Computed values

Within HSE06 ΔSCF on r²SCAN geometries, titanium at the tungsten position (TiW) in 2H-WSe2 (2H polytype, at the measured lattice, charge 0, atom: W with 6 Se at 2.51 to 2.53 Å, 3.3 Å from the defect) (remark: such values missed their lab check, which had only other elements; the ground state's spin is unsure) is found to have a W 4f core-level shift relative to the perfect crystal of -0.22 eV.